crystal; case; theory; remark; smallest bonded Mo–C distance [Å]; maximum bond distance r_max(Mo–C) [Å]; shortest adsorbate–surface Mo–Cu distance [Å]; longest Mo–Cu(surf) bond length [Å]; z coordinate relative to the highest non-hydrogen atom of the slab without adsorbate [Å]
bare Cu2O(111); Mo atom (bonded to 6 C, and to 2 Cu of the surface) of intact adsorbed Mo(CO)6, coverage 0.81 per nm²; r2SCAN+rVV10; "another termination may be more stable; the surface is metastable, as it has a lower form; partly dissociated, with a bond stretched by over 18%; includes a rearrangement of the slab; a bond of the surface opens"; 2.00; 2.43; 2.77; 2.91; 1.8